Compound, Theory, Remark, Activation barrier from reactants adsorbed at infinite separation [eV]
Langmuir–Hinshelwood step Al(CH3)3I* + MoI3* → Al(CH3)2I* + Mo(CH3)I3* on Mo(110), rev-vdW-DF2, "this method missed its lab check; an adsorbate has partly split; a pose with a barely broken bond is lower; a bond is so stretched that an adsorbate may be little more than its pieces; close to its periodic image, so may depend on the cell's size; the barrier may be far too high, as the path may not begin at the reactant's lowest pose; only an estimate, as no saddle converged; a reactant or product has no intact minimum", 0.55
CH2C(O)CHCO* + O* → CHC(O)CHCO* + OH* step on the (10-11) surface of Ru, optB88-vdW//rev-vdW-DF2, the same calculation in rev-vdW-DF2 missed its lab check, 1.74